Calculated properties

| Compound | System | Method | Remark | Result |
|---|---|---|---|---|
| low-density amorphous InGaZnO<sub>4</sub> (4.75 g/cm³) | O atom (bonded to 1 In and 3 Zn; 3.18 Å from the defect) at interstitial H (charge -1; as a hydroxyl; nearest metals In at 2.5 Å, Zn at 2.6 Å, In at 2.8 Å, Zn at 2.8 Å and Zn at 2.8 Å) | HSE06 on r2SCAN geometries | such values missed their lab check; a learned potential made the glass; metals trap two of the electrons, and in HSE06 such forms are almost never as stable as charge +1; includes a lasting rearrangement of the glass; the sign means little, as η is near 1 | quadrupole coupling C_Q of ¹⁷O -3.02 MHz |
| F/SiO<sub>2</sub>(101) (α-cristobalite, F coverage 4.9 nm⁻²) | recoil ejection of F from the surface, outermost F coordinated to 1 Si of the surface, one run after a 8.315 eV kick straight out along the normal, lateral cell area 1.63 nm², 0 K | r2SCAN molecular dynamics | - | kinetic energy of the F along the normal (at 6.14 fs) 6.24 eV; kinetic energy of the F along the normal (at 13.64 fs) 3.76 eV; kinetic energy of the F along the normal (at 23.45 fs) 2.06 eV; kinetic energy of the F along the normal (at 33.95 fs) 1.32 eV; kinetic energy of the F along the normal (at 49.29 fs) 0.88 eV; kinetic energy of the F along the normal (at 66.99 fs) 0.65 eV |
| a-Si<sub>3</sub>N<sub>4</sub> with 4.3 NH<sub>2</sub>/nm² and 4.3 NH/nm² | reaction N-[C3H7Cl2Si]* + MoCl5 → N-MoCl4* + [C3H7Cl2Si]Cl at a full inhibitor layer of trichloro(propyl)silane (bound by Si(nPr)Cl3 + H* → SiC3H7Cl2* + HCl; 2.6 per nm²), 1.16 nm² supercell, gas pressure 10 Pa | transition-state theory on rev-vdW-DF2//r2SCAN+rVV10 | not checked against measurements; from a constrained structure, not a true saddle; its edge-sharing tetrahedra may be unusually reactive; one patch of a glass that a learned potential made; the final products' energy is unknown; the slab has a lower form; with estimated vibrations | log10 of the net rate per site in s⁻¹, ignoring competing reactions (250 °C) -31.6; log10 of the net rate per site in s⁻¹, ignoring competing reactions (400 °C) -25.0; log10 of the net rate per site in s⁻¹, ignoring competing reactions (550 °C) -20.8 |
| gas-phase dissociative electron attachment e⁻ + MoCl5(NHMe) → MoCl5⁻ + NHMe | - | B2GP-PLYP-D3(BJ)//ωB97X-D3(BJ) | not checked against measurements | thermochemical threshold energy at 0 K -2.08 eV |
| adsorbate-free (111) surface of CoSi<sub>2</sub> with Si/Co/Si as its top three atomic layers | reacted AlMe3 (split into CH3Al (on Co and Si) and 2 × CH3 (on Si)), adsorbed at a surface density of 0.91 × 10¹⁴ per cm² | r2SCAN on r2SCAN+rVV10 geometries | other products may be lower | work function with the adsorbate 4.73 eV |
| Pca2_1 Hf<sub>0.5</sub>Zr<sub>0.5</sub>O<sub>2</sub>(111) ferroelectric capacitor with Rh(111) electrodes under short-circuit boundary conditions | 6 cation planes thick, ordered alloy, fcc Rh strained to fit the film, abrupt single-domain model, polarization counted from cubic fluorite, polarized from bottom to top, with one O vacancy just under cation plane 6 from the bottom (by its place in the cubic fluorite), on a site that is threefold in the bulk, one per 45 Å², neutral cell, planes counted from the interface that the polarization points away from | r2SCAN+rVV10 | not checked against measurements | out-of-plane polar cation-anion offset in cation plane 1 0.11 Å; out-of-plane polar cation-anion offset in cation plane 2 0.15 Å; out-of-plane polar cation-anion offset in cation plane 3 0.15 Å; out-of-plane polar cation-anion offset in cation plane 4 0.15 Å; out-of-plane polar cation-anion offset in cation plane 5 0.14 Å; out-of-plane polar cation-anion offset in cation plane 6 0.44 Å |
| N<sub>2</sub> adsorbed on fluorinated β-Ga<sub>2</sub>O<sub>3</sub>(010) with 2.9 terminal and 8.7 bridging F per nm² | molecular adsorbate, areal density 0.73 nm⁻² | r2SCAN+rVV10 | the surface is metastable, as it has a lower form | deformation energy of the surface 0.09 eV; deformation energy of the adsorbate 0.00 eV; interaction energy of the deformed adsorbate and surface -0.52 eV; nonlocal dispersion term of the adsorption energy -0.11 eV; zero-point energy change on adsorption 0.05 eV; highest harmonic wavenumber of the adsorbate 2450 cm-1 |
| Sn interstitial in a-Si<sub>3</sub>N<sub>4</sub> | ensemble mean over amorphous models, lowest-energy site in each | r2SCAN | not checked against measurements; a learned potential made the glass; the guest binds to a flaw of the glass in some cells; charge or spin leaves the guest in some cells; an electronic state is unsure; a charge between them is left out, as it didn't stay on the guest; inside a band | transition level above valence band (+4/+2) -0.46 eV |
| Sb-substituted In<sub>2</sub>O<sub>3</sub> (Ia-3, 3.12% of In atoms replaced, dopant density 9.5×10²⁰ cm⁻³) | periodic supercell, dopant charge state q = 0, site next to 6 O, undoped r2SCAN cell parameters, site point group -3, SOC not included | r2SCAN | not checked against measurements; another form is close in energy, and other methods may prefer it | band velocity relative to the undoped band's (corrected for the array's band folding, at the Fermi surface) 0.99; spectral weight kept by the unfolded band (at the Fermi surface) 86 %; share of the band on Sb (at the Fermi surface) 6.1 %; share of the band on the replaced atom before doping (at the Fermi surface) 1.7 % |
| bare Ru(0001) surface | methoxo(methyl)bis(methylcyclopentadienyl)hafnium adsorbed on a full inhibitor layer of butanal (bound by butanal → C4H7O* + ½ H2; 3.8 per nm²), less one molecule per cell,, cell footprint 1.57 nm² | transition-state theory on r2SCAN+rVV10 | not checked against measurements; with estimated vibrations | Arrhenius activation energy of molecular desorption (250 °C) 1.08 eV; log10 of the prefactor of molecular desorption in s⁻¹ (250 °C) 18.8; log10 of the rate constant of molecular desorption in s⁻¹ (150 °C) 5.9; log10 of the rate constant of molecular desorption in s⁻¹ (250 °C) 8.4; log10 of the rate constant of molecular desorption in s⁻¹ (350 °C) 10.0 |
| bare Si(100) in the p(2×2) buckled-dimer reconstruction | reaction SnCl4 → SnCl3* + Cl*, 1.18 nm² supercell, gas pressure 10 Pa | transition-state theory on HSE06-D3(BJ)//r2SCAN+rVV10 | r2SCAN+rVV10 missed its lab check on sticking probabilities; a lower, reacted state exists; an upper limit; no saddle was found | log10 of the net rate per site in s⁻¹, ignoring competing reactions (150 °C) 4.2; log10 of the net rate per site in s⁻¹, ignoring competing reactions (250 °C) 4.2; log10 of the net rate per site in s⁻¹, ignoring competing reactions (350 °C) 4.1; log10 of the net rate per site in s⁻¹, ignoring competing reactions (450 °C) 4.1 |
| Zr segregated at the Σ5 (310)[001] symmetric tilt grain boundary in fcc Cu | one impurity atom per 0.81 nm² | r2SCAN | not checked against measurements | free-surface segregation energy from a substitutional site in bulk Cu (negative if bound) (solute at its most stable site on either fracture surface) -0.59 eV |
| isolated neutral Se–Ag atom pair | lowest-lying state found, measured from the free-atom dissociation limit | scalar-relativistic LDA | not checked against measurements | interaction energy (1.3 Å apart) 40.67 eV; interaction energy (1.4 Å apart) 24.68 eV; interaction energy (1.5 Å apart) 14.44 eV; interaction energy (1.6 Å apart) 7.829 eV; interaction energy (1.8 Å apart) 0.817 eV; interaction energy (2 Å apart) -1.942 eV |
| amorphous indium zinc oxide (In:Zn = 1:1) with self-trapped holes forming a peroxide defect of charge +2 | average for sites at the top of the valence band | r2SCAN | a learned potential made the glass; not checked against measurements, and a related check on crystals missed | transition level below conduction band (+2/0) 1.01 eV; transition level above valence band (+2/0) -0.11 eV |
| reaction CCHO* + O* → CCO* + OH* on the Mo(321) surface | - | rev-vdW-DF2 | not checked against measurements | reaction energy (each species adsorbed separately) 0.73 eV |
| gas-phase dissociation AlCl3(py) → AlCl3 + pyridine | py: pyridine | ωB97M-V//ωB97X-D3(BJ) | not checked against measurements | bond dissociation energy at 0 K 1.74 eV |